Relaxed structures from a DFT study of acetic acid adsorbed on GaN(10-10), with one NH2 on each top Ga and one H on each top N

They can include metastable forms and reference structures, such as a clean host or a free molecule. Learned potentials proposed many of the starting structures, and made any amorphous part.

A slab (C2Ga48H40N60O2), relaxed in r2SCAN+rVV10 with the first 72 atoms held:
152
Lattice="10.8451 0 0 -4.9375 9.0948 0 0 0 35" pbc="T T F"
H 2.153 0.94 5
H 4.947 2.454 5.001
H 7.739 3.969 5
H -0.313 5.485 5.001
H 2.476 7.003 5
H 5.271 8.517 5.001
H 4.32 0.944 5.148
H 7.113 2.458 5.148
H -0.94 3.975 5.149
H 1.854 5.49 5.149
H 4.644 7.007 5.148
H -3.407 8.523 5.148
N 1.445 0.383 5.471
N 4.237 1.899 5.471
N 7.03 3.414 5.471
N -1.023 4.93 5.472
N 1.769 6.446 5.472
N 4.561 7.962 5.471
H 8.385 1.216 6.479
H 0.332 2.733 6.479
H 3.125 4.248 6.479
H 5.918 5.764 6.479
H -2.135 7.279 6.479
H 0.656 8.796 6.479
Ga 1.394 0.711 7.309
Ga 4.186 2.227 7.309
Ga 6.979 3.743 7.309
Ga -1.074 5.258 7.309
Ga 1.718 6.775 7.31
Ga 4.51 8.29 7.309
N 8.537 0.934 7.448
N 0.484 2.45 7.448
N 3.276 3.966 7.448
N 6.068 5.481 7.448
N -1.985 6.997 7.448
N 0.807 8.513 7.448
Ga 6.809 0.778 8.312
N 3.084 0.95 8.274
Ga -1.244 2.294 8.312
N 5.876 2.466 8.274
Ga 1.548 3.81 8.312
N 8.668 3.982 8.274
Ga 4.341 5.326 8.312
N 0.615 5.498 8.275
Ga -3.712 6.841 8.312
N 3.407 7.013 8.274
Ga -0.92 8.357 8.312
N 6.199 8.529 8.274
N 7.122 0.198 10.128
Ga 2.789 1.514 10.105
N -0.93 1.714 10.127
Ga 5.582 3.03 10.106
N 1.862 3.23 10.127
Ga 8.374 4.546 10.106
N 4.654 4.745 10.127
Ga 0.321 6.062 10.106
N -3.399 6.261 10.127
Ga 3.113 7.577 10.106
N -0.607 7.777 10.128
Ga 5.905 9.093 10.105
Ga 5.421 0.001 11.048
N 1.697 0.198 11.031
Ga 8.213 1.517 11.047
N 4.489 1.714 11.031
Ga 0.16 3.033 11.048
N 7.282 3.229 11.032
Ga 2.952 4.549 11.048
N -0.771 4.745 11.031
Ga 5.745 6.064 11.048
N 2.021 6.261 11.031
Ga -2.309 7.58 11.048
N 4.813 7.777 11.031
Ga 1.39 0.758 12.861
N 8.517 0.954 12.877
Ga 4.187 2.274 12.861
N 0.46 2.47 12.875
Ga 6.983 3.792 12.864
N 3.257 3.987 12.875
Ga -1.074 5.305 12.866
N 6.051 5.504 12.878
Ga 1.719 6.822 12.866
N -2.006 7.017 12.878
Ga 4.511 8.337 12.863
N 0.787 8.534 12.882
Ga 6.822 0.755 13.798
N 3.097 0.948 13.773
Ga 9.604 2.276 13.802
N 5.892 2.466 13.777
Ga 1.551 3.795 13.791
N -2.166 3.992 13.79
Ga 4.349 5.308 13.797
N 0.625 5.51 13.787
Ga 7.141 6.82 13.805
N 3.42 7.022 13.787
Ga -0.915 8.328 13.797
N 6.209 8.533 13.785
Ga 10.82 0.018 15.602
N 7.118 0.18 15.645
Ga 2.766 1.545 15.578
N 9.89 1.704 15.624
Ga 5.584 3.064 15.59
N 1.846 3.229 15.608
Ga -2.477 4.564 15.62
N 4.654 4.751 15.62
Ga 0.327 6.066 15.623
N -3.393 6.269 15.639
Ga 3.115 7.572 15.616
N -0.613 7.769 15.644
N 4.493 1.709 16.446
Ga 5.408 0.011 16.505
N 1.698 0.195 16.461
N 7.301 3.192 16.478
N -0.755 4.716 16.472
N 2.049 6.223 16.478
N 4.839 7.741 16.494
Ga 8.218 1.482 16.608
Ga 0.166 2.988 16.58
Ga 2.966 4.493 16.579
Ga 5.768 6.013 16.598
Ga -2.314 7.576 16.593
H 1.542 0.567 17.404
H 4.307 2.102 17.379
H 7.083 3.609 17.398
H 4.675 8.091 17.442
H -0.817 5.003 17.453
H 1.925 6.478 17.471
N 0.48 2.413 18.341
N 3.322 3.778 18.286
N 6.179 5.273 18.272
N 8.547 0.858 18.355
N -2.006 7.441 18.448
N 0.486 8.746 18.439
H -0.216 1.719 18.61
H 2.536 3.189 18.565
H -0.488 8.391 18.644
H 8.036 0.038 18.665
H 5.392 4.848 18.748
H -1.585 6.594 18.82
H 1.147 7.999 18.767
H 6.66 5.879 18.923
H 5.604 0.495 18.975
H 0.365 3.2 18.977
H 3.384 4.502 18.995
H -2.807 7.681 19.02
H 8.467 1.55 19.09
O 0.266 5.541 19.117
O 2.118 6.772 19.354
C 1.308 5.866 19.736
H 1.499 4.07 20.912
C 1.625 5.147 21.034
H 2.631 5.372 21.382
H 0.908 5.469 21.792
